a 6-atom Cu cluster on Al(111), unreacted with the surface; r2SCAN+rVV10 (remark: this method missed its lab check); energy of the heaped or upright form less the flat-lying form 0.64 eV
a-SiCN:H (39 at.% H, Si36N22C28H54), reaction Si-CH3 + CH3OH → Si-OCH3 + CH4 of one molecule with one Si-CH3 bond, at one 1.87 Å bond picked as typical, with the attacked Si bonded to 1 H and 3 C, and the leaving C to 3 H and 1 Si at angles of 105°, 113° and 114° to the bond; r2SCAN+rVV10 (remark: this method missed its lab check on reaction energies; the glass is a bond-switching model); reaction energy (relative to the gas-phase molecule and pristine glass, by-product in the gas phase, negative if exothermic) -1.32 eV
dissociation of adsorbed SiHI3 into adsorbed SiHI2 and adsorbed I on the Si-terminated (021) surface of C49-TiSi2 (indexed with a < c < b); harmonic transition-state theory on rev-vdW-DF2 (remark: this method missed its lab check on barriers; the surface itself rearranges; the saddle is mainly another motion than the bond's breaking); log10 k_b (s⁻¹ per site, unit coverages) at 300 °C -3.6
Si(100)-(2×1), with one H on each dimer atom, reaction Si-H* + Mo(C6H6)2 → Si-Mo(C6H6)(C6H6·H)*, 1.18 nm² cell; HSE06-D3(BJ)//r2SCAN+rVV10 (remark: r2SCAN+rVV10 missed its lab check on barriers; a lower path may exist); E_a from the adsorbed state 2.17 eV
Rh (Fm-3m), A step (close-packed, with a square microfacet) on the (111) surface, unreconstructed, one layer high, from the vicinal (223) surface with terraces 10.8 Å wide; DFT (PBEsol) (remark: such dipoles came out smaller than the few measured ones); dipole moment per step-edge period μ_step (positive for a work function decrease) 0.151 D
reaction Al(N(CH3)2)2(MeCp)* → Al(N(CH3)2)2* + (MeCp)* on Al/Sc-terminated Al3Sc(111); RPBE//rev-vdW-DF2; activation barrier relative to the adsorbed reactant 0.21 eV; apparent activation energy relative to the gas-phase reactant 0.11 eV
Ti4P3 (I-43d, No. 220); r2SCAN meta-GGA; unit-cell edge length a 7.412 Å [experiment: a = 7.425 Å (cubic)]
dried a-SiO2 with strained, exposed Si sites and 1.4 free OH/nm², reaction Si3H8 → SiH2(SiH3)* + SiH3* (opening one of the surface's Si-O bonds), 1.45 nm² cell, gas at 10 Pa; transition-state theory on rev-vdW-DF2//r2SCAN+rVV10 (remark: this method missed its lab check on sticking probabilities; one patch of a glass that a learned potential made; the slab has a lower form; with estimated vibrations); log10 of the surface reaction rate constant relative to the adsorbed state, k in s⁻¹, T = 250 °C 1.3